Simulation summary

Calculations on alpha-SnS (Pnma) (+1.5% biaxial strain in the (001) plane) with SCAN+rVV10 yield a mean in-plane stress, positive in tension of 0.503 GPa.
Calculations on tiemannite (HgSe) (+2% biaxial strain in the (110) plane) with TPSSh yield a mean in-plane stress, positive in tension of 1.442 GPa.
Calculations on CoNiTe2O2 (P4mm, tetragonal) (+1.2% biaxial strain in the (001) plane) with r²SCAN (remark: doubtful) yield a mean in-plane stress, positive in tension of -6.587 GPa.
Calculations on Cu3Sn (P63/mmc) (-2% biaxial strain in the (0001) plane) with GGA-PBEsol yield a mean in-plane stress, positive in tension of -3.235 GPa.
Calculations on BaLuO6I (P312, trigonal) (+3% biaxial strain in the (0001) plane, other dimensions held) with r²SCAN yield a mean in-plane stress, positive in tension of 7.177 GPa.
With revPBE0, we obtain for Sn4SSeTe2 (R3m, rhombohedral) (+2.4% biaxial strain in the (11-20) plane) a mean in-plane stress, positive in tension of 1.084 GPa.
With GGA-PBEsol, we obtain for wurtzite InSb (P63mc) (-4.5% biaxial strain in the (0001) plane, other dimensions held) a mean in-plane stress, positive in tension of -5.750 GPa.
Calculations on WRu3Al2 (P4/mmm, tetragonal) (-2% biaxial strain in the (100) plane) with PET-OMat-S (machine-learned potential) yield a mean in-plane stress, positive in tension of -6.555 GPa.
With GAM, we obtain for In4N2PSb (P3m1, trigonal) (-3% biaxial strain in the (0001) plane, other dimensions held) a mean in-plane stress, positive in tension of -4.298 GPa.
Calculations on Ga2Al2As3Sb (C2, monoclinic) (-3% biaxial strain in the (001) plane, other dimensions held) with mBEEF (remark: doubtful: the cell isn't fully relaxed) yield a mean in-plane stress, positive in tension of -5.427 GPa.
Calculations on Ag3As11 (Cm, monoclinic) (-1% biaxial strain in the (001) plane) with r²SCAN (remark: doubtful: a label or description may not fit the structure that was computed) yield a mean in-plane stress, positive in tension of -0.711 GPa.
With GGA-PBEsol, we obtain for ordered In0.25Al0.75N (R3m, rhombohedral) (+3.6% biaxial strain in the (0001) plane, other dimensions held) a mean in-plane stress, positive in tension of 13.44 GPa.